Compound & Symmetry & experimental value & Method & Remark & Result \\
\hline
SrCaFe2O6 & Fm-3m & - & r²SCAN+U & - & largest atomic moment 3.47 μB; magnetisation 0.84 T; size of the spin polarisation at Fermi level 100 %; lead of parallel spins over the best other order 98 meV per magnetic atom \\
rhombohedral Co₃Li₄NiO₈ & R3̄m, No. 166 & - & r2SCAN meta-GGA & - & largest atomic moment 1.05 μB; magnetisation 0.09 T; size of the spin polarisation at Fermi level 100 %; lead of parallel spins over the best other order 15 meV per magnetic atom \\
tetragonal Cr₂NRbS₂ & P4/mmm, No. 123 & - & r2SCAN meta-GGA & - & largest atomic moment 2.15 μB; magnetisation 0.00 T; size of the spin polarisation at Fermi level 0.0 %; lead of parallel spins over the best other order -13.2 meV per magnetic atom \\
orthorhombic dicalcium ferrite & Pmmm, No. 47 & Ca2Fe2O5 (Pnma): ordered moment = 4.5 μB (for Fe, 4.2 K) & r²SCAN+U & - & largest atomic moment 3.71 μB; magnetisation 0.00 T; lead of parallel spins over the best other order -349.8 meV per magnetic atom \\
AuVF6 & P-1 & - & r²SCAN+U & - & largest atomic moment 0.71 μB; magnetisation 0.00 T \\
monoclinic Cr₅O₁₆V₃ & C2, No. 5 & - & r²SCAN+U & - & largest atomic moment 2.29 μB; magnetisation 0.65 T; size of the spin polarisation at Fermi level 100 %; lead of parallel spins over the best other order 28 meV per magnetic atom \\
cubic LiNi₃ & Pm3̄m, No. 221 & - & r2SCAN meta-GGA & - & largest atomic moment 0.62 μB; magnetisation 0.45 T; size of the spin polarisation at Fermi level 63 %; lead of parallel spins over the best other order 48 meV per magnetic atom \\
orthorhombic BaCuFeLaO₅ & Pmm2, No. 25 & - & r²SCAN+U & - & largest atomic moment 3.81 μB; magnetisation 0.00 T; lead of parallel spins over the best other order -303 meV per magnetic atom \\
KCrCl3 & Pnma & - & r²SCAN+U & - & largest atomic moment 3.48 μB; magnetisation 0.38 T; lead of parallel spins over the best other order 3 meV per magnetic atom \\
orthorhombic GdRbSTe & Pmmn, No. 59 & - & HSE06 hybrid DFT & - & largest atomic moment 7.00 μB; magnetisation 0.00 T; lead of parallel spins over the best other order -1 meV per magnetic atom \\
K2CrF6 & I4/mmm & - & r²SCAN+rVV10 & the magnetic order is undecided & largest atomic moment 1.59 μB; magnetisation 0.00 T; lead of parallel spins over the best other order 0.0 meV per magnetic atom \\
monoclinic EuNaO₆Ti₂ & Cm, No. 8 & - & r2SCAN meta-GGA & - & largest atomic moment 6.00 μB; magnetisation 0.00 T \\
tetragonal Cu₄MnS₄ & I4̄2m, No. 121 & - & r2SCAN meta-GGA & - & largest atomic moment 3.44 μB; magnetisation 0.23 T; size of the spin polarisation at Fermi level 100 %; lead of parallel spins over the best other order 37 meV per magnetic atom \\
melilite-type CoK₂O₇V₂ & - & - & r²SCAN+U & the magnetic order is undecided & largest atomic moment 2.50 μB; magnetisation 0.18 T; lead of parallel spins over the best other order 0.0 meV per magnetic atom \\
monoclinic Cu₄Ni₅O₉ & C2/m, No. 12 & - & r2SCAN meta-GGA & - & largest atomic moment 1.55 μB; magnetisation 0.00 T \\
tetragonal CoCs₃O₄ & I4̄2m, No. 121 & - & r2SCAN meta-GGA & - & largest atomic moment 2.26 μB; magnetisation 0.00 T; lead of parallel spins over the best other order -4 meV per magnetic atom \\